* gaseous RuCl2(CO)3, name: tricarbonyldichlororuthenium: binary-encounter-Bethe (BEB) theory on Hartree-Fock orbitals with an ωB97M-V threshold (remark: not checked against measurements; Hartree-Fock's electronic state may differ from DFT's) peak electron-impact total ionization cross section (TICS) 17.8 Å², electron energy at the ionization cross section maximum 84 eV
* Ni3Sn4 [#12], r²SCAN geometry, b < c < a setting: LAK resistivity × mean free path (constant MFP, based on direction-averaged conductivity) 14.5 ×10⁻¹⁶ Ω m²
* otherwise H-covered Si(001)-2×1, reaction SnH3* → SnH* + H2(g) (elimination from an adsorbed fragment; the group's H leaves with one of its own H atoms) at the two atoms of one dimer (Ge-SnH3 and Ge-H), 2.36 nm² cell: rev-vdW-DF2//r²SCAN+rVV10 (remark: not checked against measurements; a higher saddle may lie on the way; the surface rearranged as it relaxed) activation barrier 1.17 eV, E_a,rev (from adsorbed products) 0.79 eV
* the gas-phase oxidative addition Pt(CH3)2(cod) + SiH2Cl2 → PtH(SiHCl2)(CH3)2(cod), cod: 1,5-cyclooctadiene: ωB97X-D3(BJ) ΔS‡ (298 K, 1 bar, singlet path, vs. separated reactants) -191.4 J/(mol K), ZPE(TS) − ΣZPE(isolated reactants) for the singlet path 6.4 kJ/mol
* fluorine-passivated Si(100)-2×1 surface with a single F on every dimer atom, surface F atom (bonded to Si; level with the surface's top heavy atom; one of 8 alike): r²SCAN ΔSCF on r²SCAN+rVV10 geometries F 1s binding energy (referenced to the vacuum level, calibrated to one measured line) 691.65 eV
* wurtzite GaN [P63mc], B on Ga's site next to a vacancy of Ga, charge -1, spin 1, about C1 symmetry, nucleus: N with 3 Ga at 1.92 to 1.93 Å, 3.63 Å from the atom with the most spin: r²SCAN on HSE06 geometries ¹⁴N NQCC 3.48 MHz, spin density integrated over the atom's Voronoi cell 0.772 electrons
* Ge(100)-(2×1), with one OH and one H on each dimer, and every OH on the same side of the row, band of the rock of CH3 bonded to Si (the highest in wavenumber of 3 such; 3 modes per cell) at the reacting site after the step O-H* + SiMe3(NMe2) → O-SiMe3* + HNMe2, 1.3 nm² cell: r²SCAN+rVV10 (remark: the product may have lower forms) contribution of the assigned motion to the band 78 %
* pristine RuAl (110) facet, N atom (bonded to 2 C and Zr; N-C 1.45 Å, N-Zr 2.12 Å) of intact adsorbed Zr(NMe2)4, at a coverage of 1.00/nm²: r²SCAN ΔSCF on r²SCAN+rVV10 geometries (remark: its lab check passed, but had no case like this; the hole is probably overscreened in this small cell; a charge-transfer final state, so the main line may lie higher) nitrogen 1s electron binding energy below the Fermi level after calibration against a single experimental peak 397.71 eV
* gaseous TaFCl, name: chlorofluorotantalum: ωB97X-D3(BJ) (remark: a ground state's spin is unsure) Ta–F distance 1.883 Å, Ta–Cl distance 2.309 Å, chlorine–tantalum–fluorine angle 174 deg
* α-cristobalite SiO2(101) with 4.9 single silanols per nm², etch step (*O)3SiF + CH3F(g) → (*O)2SiF2 + *OCH3 (CH3F breaking the Si-O back bond), 1.63 nm² cell: HSE06-D3(BJ)//r²SCAN+rVV10 (remark: r2SCAN+rVV10 missed its lab check on barriers) forward barrier from the adsorbed state 3.04 eV, E(TS) − E(separated reactants) 2.63 eV, reverse barrier 2.35 eV
* beta-trisilicon tetranitride, Ga at the Si position (GaSi), N↑ − N↓ equivalent to 1 μB at q = 0 and 0 μB at q = -1: HSE06 hybrid DFT (remark: from an extrapolated curve; such values missed their lab check) E_rel (q = 0, from the q = -1 geometry) 0.66 eV, dimensionless Huang–Rhys coupling constant S for the defect relaxing in charge state 0 from its charge -1 geometry 10
* a-InGaZnO4 (low density, 5.53 g/cc), O atom (bonded to 3 In and 1 Zn at 1.94 to 2.27 Å), pristine structure from quench run 8: HSE06 on r²SCAN geometries (remark: such values missed their lab check; a learned potential made the glass) ¹⁷O quadrupolar coupling constant C_Q 3.27 MHz
* Cu_3 cluster on the clean Ti-terminated TiN(111) surface, lowest-energy 2D structure, lying flat: DFT (PBEsol) (remark: the slab's magnetism may be an artefact) minimum Cu–Cu distance within the cluster 2.57 Å, nearest-neighbour distance to surface Ti 2.52 Å, Q_Bader of the cluster -1.73 e, m_s of the cluster (Hirshfeld, net) 0.0 μ_B, metal–support adhesion energy of the whole cluster, with the free cluster held in its adsorbed shape (positive if bound) 8.50 eV
* 4H-SiC [P63mc], As on Si's site next to a vacancy of C, on the hexagonal site of Si and the quasi-cubic site of C, net spin 0 μB at charge +3 and 1 μB at charge +2: r2SCAN meta-GGA (remark: the pair isn't bound at some charges; such values missed their lab check) emission linewidth at 0 K for electron capture by the +3 charge state 0.35 eV
* a-In–Ga–Zn–O with cation ratio In:Ga:Zn = 5:1:3, O atom (bonded to 1 In, 1 Ga and 2 Zn; 3.62 Å from the defect) at an O vacancy holding two H (charge 0; as two H on metals; the missing O was bonded to 3 In and 1 Zn; nearest metals In at 2.0 Å, In at 2.5 Å, Zn at 2.5 Å, In at 2.7 Å and In at 2.8 Å): LAK on r²SCAN geometries (remark: such values missed their lab check; a learned potential made the glass; includes a lasting rearrangement of the glass) ¹⁷O quadrupolar coupling constant C_Q 2.22 MHz
* titanium trialuminide (Al3Ti) [#139], randomly distributed O interstitials, tetragonal D022, 3.1 defects for every 100 host lattice sites, static atoms, orientationally averaged: LDA + Kubo-Greenwood on PBEsol geometries (remark: not checked against measurements) residual resistivity ρ_0 58.5 μΩ cm, specific residual resistivity of the defects ρ_0/c 19 μΩ cm per % of sites